Simulation summary

Crystal	Case	Theory	Remark	Result
α-cristobalite SiO2(101) with single silanols (one OH per surface Si) at 4.9 per nm²	reaction O-AlMe(OiPr)* + NH3 → O-Al(NH2)(OiPr)* + CH4 (co-reactant's ligand exchange; following O-H* + AlMe2(OiPr) → O-AlMe(OiPr)* + CH4; the grafted Al is bonded to one O and one OH of the surface), cell cross-section 1.63 nm² parallel to the surface	HSE06-D3(BJ)//r2SCAN+rVV10	r2SCAN+rVV10 missed its lab check on barriers	Ea from the adsorbed state 1.70 eV; ΔETS with reactants at infinite separation as reference 0.81 eV; backward barrier from the adsorbed products 1.66 eV
Si(001)-(2×1) with first-layer atoms of Ge and all other surface sites capped by H	reaction SiHCl* → Si* + HCl(g) (elimination from an adsorbed fragment; the group's Cl leaves with one of its own H atoms) bridging the two atoms of one dimer (Ge and Ge), cell cross-section 2.36 nm² parallel to the surface	rev-vdW-DF2//r2SCAN+rVV10	not checked against measurements	E_act 2.38 eV; backward barrier from the adsorbed products 0.41 eV
Si(111) with one H bonded to every outermost Si atom	etch step (*Si)GeH3 + HF(g) → *SiH + GeH3F(g) (HF breaking the last Ge-Si back bond), simulation cell with a 1.15 nm² cross-section parallel to the surface	HSE06-D3(BJ)//r2SCAN+rVV10	r2SCAN+rVV10 missed its lab check on barriers	Ea from the adsorbed state 2.03 eV; saddle-point energy relative to the separated reactants 1.88 eV; backward barrier from the adsorbed product state 1.86 eV
amorphous Si3N4 with 4.3 NH2 and 4.3 NH per nm²	etch step (*N)3SiF + HF(g) + NH3(g) → (*N)2SiF2 + *NH + NH3(g) (HF breaking the Si-N back bond, with NH3 as the proton's relay), at the Si that starts bonded to F at 1.61, N at 1.74, N at 1.74 and N at 1.75 Å, whose 1.74 Å bond breaks, 1.16 nm² cell	rev-vdW-DF2//r2SCAN+rVV10	r2SCAN+rVV10 missed its lab check on barriers; a higher saddle may lie on the way; its edge-sharing tetrahedra may be unusually reactive; one patch of a glass that a learned potential made; one site of one small amorphous model; the surface is metastable, as it has a lower form	Ea (from the adsorbed state) 2.23 eV; saddle-point energy relative to the separated-reactant asymptote 0.83 eV; backward barrier from the surface-bound products 2.08 eV
bare rutile TiO2(110)	reaction HfCl4 → HfCl3* + Cl* (dissociative adsorption), 1.15 nm² cell	ωB97M-V//r2SCAN+rVV10	r2SCAN+rVV10 missed its lab check on barriers; sensitive to the slab's thickness	Ea from the adsorbed state 0.39 eV; ΔETS with reactants at infinite separation as reference -1.96 eV; barrier for the reverse reaction 0.01 eV; overall barrier height, largest energy difference between any state and a later, higher one 0.39 eV
Si36N22C28H54 model of a-SiCN:H at 39 at% H	reaction Si-C + NH3 → Si-NH2 + H-C of one molecule with one Si-C bond, at the bond with the lowest-energy activated complex found	rev-vdW-DF2 on r2SCAN+rVV10 geometries	barely checked against measurements; the glass is a bond-switching model; probably about 0.2 eV too low, to judge by coupled cluster on molecules	barrier height from the molecule's lowest-energy configuration adjacent to the bond 1.00 eV
fluorinated monoclinic HfO2(-111) surface at a F coverage of 18.3 nm⁻²	ligand transfer F* + SOCl2 → Cl* + SOFCl, which hands Cl to a top Hf atom (originally bonded to 5 F and 3 O), simulation cell with a 1.31 nm² cross-section parallel to the surface	r2SCAN+rVV10	this method missed its lab check on barriers; a higher saddle may lie on the way; other bonds change too; the barrier may be largely the molecule's release from another site; the starting site has a lower form; the surface is metastable, as it has a lower form	Ea from the adsorbed state 0.96 eV; saddle-point energy relative to the separated reactants 0.24 eV; backward barrier from the adsorbed product state 0.06 eV; maximum energy climb along the path through desorption, from any state to a later one 1.12 eV
bare Mo(110)	reaction Mo(PhEt)2 → C16H19Mo* + H* (by C-H scission; Mo(PhEt)2 = bis(ethylbenzene)molybdenum) at a full inhibitor layer of aniline (bound by aniline → C6H6N* + ½ H2; 2.6 per nm²), 1.54 nm² cell	optB88-vdW//r2SCAN+rVV10	not checked against measurements; a spectator ligand has slipped on or left its metal; an unconfirmed saddle; the inhibitors move aside, over an unknown barrier	activation barrier relative to the adsorbed state 2.52 eV